Computed values

We ran r2SCAN meta-GGA on BaLaSn (space group I4/mmm) and found that its average surface energy γ$_{avg}$ of the Wulff particle is 0.50 J/m^2, its largest {hkl} Wulff area fraction is 42 %, its flatness of the Wulff polyhedron is 1.73, its elongation of the crystal's equilibrium form is 1, its sphericity of the Wulff shape is 0.88 and its nanoparticle formation energy (size 5 nm) is -0.551 eV/atom. When BaO$_3$Pd (space group Pm-3m) is calculated with r2SCAN meta-GGA, the mass per unit volume is 7.25 g/cm^3, the decomposition energy ΔE$_d$ (compound minus competing phases) is 181 meV per atom, the energy of cohesion is 4.41 eV/atom and the DOS at the Fermi level is 0.89 per eV per atom.